* amorphous SiO2 with 4.1 OH per nm², reaction AsH3 → AsH2* + H* (with the H going to the surface's O, opening one of the surface's Si-O bonds), 1.45 nm² cell: ωB97M-V//r²SCAN+rVV10 (remark: r2SCAN+rVV10 missed its lab check on barriers; one patch of a glass that a learned potential made; the slab has a lower form) barrier height measured from the adsorbed state 2.38 eV, ΔE‡ relative to the separated reactants 1.96 eV
* rebonded SB-stepped Si(001)-2×1 surface (otherwise bare), reaction Cl* + H* → HCl(g) (recombinative desorption) at the two atoms of the upper terrace's last dimer (Si-Cl and Si-H), 4.73 nm² supercell: RPBE//r²SCAN+rVV10 (remark: r2SCAN+rVV10 missed its lab check on barriers; a lower path may exist; no saddle was found; other bonds change too; the steps were kept buckled, though a level form with spins is lower in some methods) reaction barrier 2.28 eV, overall activation energy, largest rise from any state to a later one, with desorption included 2.34 eV